Computed values

Calculations on an O atom (bonded to 1 Ga and 3 Zn; 3.32 Å from the defect) at interstitial H (charge -1; as a hydroxyl; nearest metals Zn at 2.3 Å, Zn at 2.4 Å, Zn at 2.6 Å, Ga at 2.6 Å and Zn at 2.6 Å) in amorphous oxide of Ga and Zn in the atomic ratio 1:5 with r2SCAN meta-GGA (remark: such values missed their lab check; a learned potential made the glass; metals trap two of the electrons, and in HSE06 such forms are almost never as stable as charge +1; includes a lasting rearrangement of the glass) yield a quadrupole coupling C_Q of ¹⁷O of -1.19 MHz and a field-gradient asymmetry η of 0.72. Calculations on diffusion of the interstitial F along the Σ3 (112)[1-10] symmetric tilt grain boundary in CsCl-type RuAl with r2SCAN meta-GGA (remark: not checked against measurements) yield a migration barrier (along [1-10]) of 1.03 eV, a migration barrier (along [11-1]) of 1.45 eV, a migration barrier in the easiest direction minus the bulk's of 0.91 eV and a migration barrier in the easiest direction minus the bulk's, plus the segregation energy of -0.49 eV. With r2SCAN meta-GGA, we obtain for vacancy-mediated Pd diffusion in V2AlC in P63/mmc (Al-site substitutional–vacancy pair, vacancy also on the Al site) (remark: not checked against measurements) a solute-vacancy binding energy (positive if they attract) of -0.11 eV. Calculations on an ordered monolayer of the carboxylic acid C12H22O2 (R-COOH → RCOO* + ½ H2, R = undec-10-enyl) on pristine (110) face of NiAl (packing density 4.33 molecules/nm², 1 per supercell) with optB88-vdW on rev-vdW-DF2 geometries (remark: not checked against measurements; noisy by about 0.05 eV) yield a work function of the uncoated surface of 4.92 eV. With PBEsol on HSE06 geometries, we obtain for a Ta_Zr-Ge_Zr pair in baddeleyite (ZrO2) (charge 0, spin 1/2, about C1 symmetry, nucleus: Ta with 7 O at 1.96 to 2.25 Å, part of the defect, 3.89 Å from the atom with the most spin) (remark: this charge is never the stable one) a net spin on the atom (in its Voronoi cell) of 0.011 electrons. Calculations on SiH3(NiPr2) on an otherwise clean Al(111) surface (not dissociated, surface concentration 0.91E14 cm-2) with r²SCAN+rVV10 (remark: this method missed its lab check) yield an adsorption energy (negative if bound) of -0.53 eV. Calculations on Si dangling bond with two Si and one O back bonds near the Si(001)/HfO2 interface (0.6 Å into the Si from interface 2, the lower (001) face of Si against HfO2, total charge 0, reaction: Si-H + H2O → Si-OH + H2) with HSE06 hybrid DFT (remark: one path at one site in one model; not checked against measurements) yield an energy of the initial state relative to the neutral passivated site alone and H2O in the gas of -0.03 eV and an energy of the final state relative to the neutral passivated site alone and H2O in the gas of -0.81 eV. Calculations on vacancy-mediated Fe diffusion in Os in P63/mmc (Os-site substitutional–vacancy pair, vacancy also on the Os site) with r2SCAN meta-GGA yield a Bader charge of Fe (in the lowest state) of 0.59 e, a magnetic moment of Fe (in the lowest state) of 2.67 μB, a relaxation volume (in the lowest state) of -5.6 Å³ and a shortest Fe-Os distance (in the lowest state) of 2.64 Å. With RPBE//rev-vdW-DF2, we obtain for the reaction SiCl2I2* → SiCl2I* + I* on Si-terminated Mo5Si3(110) (remark: not checked against measurements) a reaction energy (each species adsorbed separately) of -1.08 eV. Calculations on perovskite CaTiO3 with 1 La for Ca and 1 Sc for Ti in 8 formula units (one quasi-random cell, stress-free, space group P1, pseudocubic axes a ≤ b ≤ c) with DFT (PBEsol) (remark: not checked against measurements) yield a lattice constant a of 3.827 Å, a lattice constant b of 3.841 Å, a lattice constant c of 3.844 Å and a volume per formula unit of 56.50 Å³. Calculations on an O atom (bonded to 2 In, 1 Ga and 1 Zn; 3.36 Å from the defect) at an O vacancy (charge 0; the missing O was bonded to 1 In and 2 Ga; nearest metals Ga at 1.6 Å, In at 1.7 Å, Ga at 2.2 Å, Zn at 2.9 Å and In at 3.1 Å) in amorphous In-Ga-Zn oxide (In:Ga:Zn = 2:3:1) with r2SCAN meta-GGA (remark: not checked against measurements; a learned potential made the glass; with the core hole its sign may differ) yield an initial-state O 1s binding-energy shift (relative to its element's mean in the defect-free film) of 0.39 eV and an initial-state O 1s binding-energy shift (relative to the same atom without the defect) of -0.04 eV. With LC-ωPBE-D3(BJ)/SMD//B3LYP-D4, we obtain for the aqueous cleavage of the Si-N bond of Si(OH)3-N(SiH3)2 (a cluster model of silicon nitride) by HF with H3O⁺ (3 further explicit waters, etchant at 1 mol/L, its parts already together, associative path) (remark: this method missed its lab check) a Gibbs energy of the reactant complex relative to the separated reactants (25 °C) of 18.0 kJ/mol.